Simulation summary

[rev-vdW-DF2] an adlayer of CHC on Mo/N-terminated β-Mo2N(001), 1.08 nm² cell: eΦ at an adsorbate coverage of 0.9 per nm² = 4.18 eV, mean Bader charge per adsorbate at 0.9 per nm² = -1.09 e, eΦ at an adsorbate coverage of 1.9 per nm² = 4.18 eV, mean Bader charge per adsorbate at 1.9 per nm² = -1.10 e, eΦ at an adsorbate coverage of 3.7 per nm² = 4.09 eV, mean Bader charge per adsorbate at 3.7 per nm² = -1.19 e
[r²SCAN] Si adatom on the mixed Hf–Si termination of C49-phase HfSi2(001), unreconstructed (remark: not checked against measurements; uses lower magnetic states in which it wasn't relaxed; this ideal face wouldn't be stable in equilibrium): effective formation energy for the stoichiometric composition of the bulk at 300 °C, relative to that bulk = -0.65 eV
[HSE06] baddeleyite-type HfO2, H-N pair (H_{i}–N_{i}), charge -1, spin 1/2, about C1 symmetry, nucleus: N with 1 H at 1.01 Å and 3 Hf at 2.21 to 2.32 Å, part of the defect and with the most spin (remark: this charge is never the stable one; the sign means little, as η is near 1): quadrupolar coupling constant CQ for nitrogen-14 = -2.92 MHz, η = 0.97
[r²SCAN] a-InGaZnO4 obtained at a quenching rate of 270 K ps⁻¹, O atom (bonded to 1 In and 3 Zn; 2.85 Å from the defect) at interstitial H (charge -1; as a hydroxyl; nearest metals Zn at 2.4 Å, Zn at 2.5 Å, Ga at 2.5 Å, Zn at 2.9 Å and Zn at 3.1 Å) (remark: not checked against measurements; a learned potential made the glass; metals trap two of the electrons, and in HSE06 such forms are almost never as stable as charge +1; without the cell's charged background, about 0.2 eV higher per unit of positive charge; with the core hole its sign may differ): O 1s binding energy shift in the initial-state approximation, relative to the O mean in the pristine film = 0.48 eV, initial-state oxygen 1s core-electron binding energy minus that of the same atom without the defect = 0.07 eV
[ωB97M-V/SMD//B3LYP-D4] second intermediate in the aqueous cleavage of the Zn-O bond of Zn(OH)(H2O)2-OZn(OH)(H2O)2 (a cluster model of an oxide of In, Ga, Zn or Sn, such as IGZO or ITO) by oxalic acid, 3 further explicit waters, etchant at 1 mol/L, a path on which the metal first binds the new group; at this point: with the bond whole and a new group other than water on the metal: WBI of the Zn–O bond to the leaving group = 0.15, IAO net charge q(Zn) of the central atom = 1.55 e, charge of the departing O atom in the intrinsic atomic orbital basis = -1.08 e
[r²SCAN] amorphous indium gallium zinc oxide with an atomic ratio of In:Ga:Zn = 4:2:3, Zn atom (bonded to 5 O; to 4 O without the defect; 3.87 Å from the defect) at interstitial H (charge -1; as H on metal; nearest metals In at 1.8 Å, Ga at 2.3 Å, Ga at 2.7 Å, Zn at 2.8 Å and Zn at 3.0 Å) (remark: not checked against measurements; a learned potential made the glass; usually not the lowest form at this charge; without the cell's charged background, about 0.2 eV higher per unit of positive charge; with the core hole its sign may differ): Zn 1s binding energy shift in the initial-state approximation, relative to the Zn mean in the pristine film = -0.39 eV, initial-state zinc 1s core-electron binding energy minus that of the same atom without the defect = -0.75 eV
[RPBE-D3//r2SCAN+rVV10] GeH2 on hydroxylated α-Al2O3(0001) with 15.3 bridging OH per nm², molecularly adsorbed at 0.73 per nm² (remark: not checked against measurements): binding energy to the surface (negative if bound) = -1.44 eV
[ωB97X-D3(BJ)] gaseous RuO(dmbd)(CO)2, dmbd: 2,3-dimethylbutadiene: magnitude of the dipole moment = 4.21 D
[r2SCAN+rVV10//rev-vdW-DF2] the reaction CH2OH* → CH2* + OH* on N-terminated ε-TaN(10-11) (remark: not checked against measurements): ΔE_rxn (species adsorbed separately) = -2.26 eV
[transition-state theory on HSE06-D3(BJ)//r2SCAN+rVV10] dimer-reconstructed Si(100)-(2×1) surface with each dimer atom capped by one Cl, etch step (*Si)2SiCl2 → the surface without it + SiCl2(g) (SiCl2 leaving; once the site has reacted with 1 Cl2), simulation cell with a 1.18 nm² cross-section parallel to the surface (remark: r2SCAN+rVV10 missed its lab check on barriers; includes the strain of a crowded layer; the products lie above the transition state): log10(k/s⁻¹) for barrier crossing at 25 °C = -10.4, log10(k/s⁻¹) for barrier crossing at 250 °C = 0.2, log10(k/s⁻¹) for barrier crossing at 600 °C = 5.8
[PBEsol] SiO2(101) (α-cristobalite, 4.9 single silanols/nm²), band of the bend of OH bonded to Hf (2 modes per cell) at the reacting site before the step Hf-O-H* + SiH3(NiPr2) → Hf-O-SiH3* + HNiPr2 (earlier: HfCl4 binds at O-H and loses Cl as HCl, then H2O replaces the grafted group's Cl with OH, releasing HCl (three times)), cell covering 1.6 square nanometres (remark: such values missed their lab check in r2SCAN+rVV10; less sure, as it couples to atoms that were held): mean harmonic wavenumber weighted by IR intensity = 647 1/cm
[r2SCAN-D4//ωB97X-D3(BJ)] the gas-phase reaction SiCl3(CH2CH2CH3) + Si(O)(OSiH3)3 → SiCl3(CHCH2CH3) + Si(OH)(OSiH3)3, second reactant: a molecular model of a non-bridging oxygen, which is an Si-O radical; surface modeled: silica (remark: not checked against measurements): heat of reaction ΔH at 298 K = -101.9 kJ mol⁻¹